First-principles data

PBEsol ΔSCF on r2SCAN+rVV10 geometries run on clean (001) face of HfO2 in the monoclinic phase, surface Hf atom (bonded to 6 O; 0.9 Å below the adsorbate-free surface's top heavy atom) beside reacted acetylacetone (enol) (split into C5H7O2 (on Hf) and H (on O)), coverage 0.95 per nm² (remark: its lab check passed, but had no case like this; the surface is metastable, as it has a lower form; its calibration, in a metal, may not carry over; other products may be lower; less sure for a transition metal in a compound) finished: Hf 4f7/2 core-electron binding energy (CEBE) from the adsorbate-free substrate's vacuum level on a scale anchored to one measured line = 21.68 eV